* KNbAs2O8 (space group P21/c): G0W0 with spin-orbit coupling computed E_gap 6.49 eV
* theta-Al2O3 (space group C2/m), temperature: 300: DFT-HSE06 κ_L,c (300 K, BTE, HSE06) 33.75 W m-1 K-1; vs experiment: Al2O3 (sapphire, R-3c): thermal conductivity = 0.4 W/(cm K) (single crystal, along c, 300 K)
* tetragonal strontium molybdate: r2SCAN+U G-modulus 36 GPa, Young's modulus E 92 GPa; vs experiment: shear modulus = 36.37 GPa (298 K, Hill average from single-crystal elastic constants, ultrasonic pulse), Young's modulus = 87 GPa
* lutetium nickel borocarbide (space group I4/mmm, no. 139): DFT-r2SCAN calculated density 8.67 g/cm3, decomposition energy (negative if stable) -19 meV atom⁻¹, E_coh 6.16 eV per atom, D(E_F) 0.54 per eV per atom
* tribarium tungstate (space group Fm-3m, no. 225): HSEsol ΔH_f -2.70 eV per atom
* Er1 Pm3 (30-31) (space group P63/mmc, no. 194): DFT-r2SCAN work function φ 3.05 eV
* Cu1 Fe1 O3 (space group Cmmm, no. 65): r2SCAN+U V/N 10.4 A^3/atom
* Cu1 Sr1 (space group P63/mmc, no. 194): optB86b-vdW V/N 30.3 A^3/atom
* ZnCo2S4 (space group Fd-3m), (100) surface, no spin: DFT-r2SCAN (remark: may be polar) specific surface energy 1.08 J/m^2
* Zr (space group Fm-3m): DFT-r2SCAN magnetic moment 0.00 μB per atom
* Os1 Pt3 Sc4 (110) (space group P4/mmm, no. 123): DFT-r2SCAN work function φ 3.92 eV
* BeSO4·4H2O (space group I-4c2, no. 120): DFT-HSE06 computed E_gap 7.41 eV
* ZrTi3N4 (space group Cmmm): anisotropic Eliashberg theory in r2SCAN r2SCAN superconducting critical temperature from the anisotropic Eliashberg equations with any spin–orbit coupling (SOC) correction applied 13.3 K
* Ba3 O7 Zr2 (space group I4/mmm, no. 139): r2SCAN+rVV10 maximum acousto-optic figure of merit M_2 for longitudinal waves 1.14 10⁻¹⁵ s³/kg, largest Brillouin scattering figure of merit n⁷p²/ρv 44.6 10⁻⁹ m² s/kg, pressure derivative of the average refractive index (dn/dP) 1.49 10⁻³ per GPa, maximum stress-optic coefficient 3.49 per TPa
* Cs1 O12 P4 Y1 (space group C2/c, no. 15): r2SCAN+rVV10 magnetic moment 0.00 μB per atom
* Bi2 Sn2 Te5 (space group P-3m1, no. 164): Boltzmann equation in the hybrid HSE06+D3 (remark: relaxed again to a volume 9% smaller than its try's) κ_L,max/κ_L,min at room temperature (HSE06, BTE) 1.46, off-diagonal share of the lattice thermal conductivity at room temperature in an HSE06 BTE calculation 11.54 %, phonon ⟨Γ/ω⟩ at room temperature (HSE06, BTE) 2.00 %, κ_L along the lowest-κ_L direction (HSE06, 300 K) 1.52 W m-1 K-1, average lattice thermal conductivity at room temperature from the Boltzmann transport equation (HSE06) 1.98 W m-1 K-1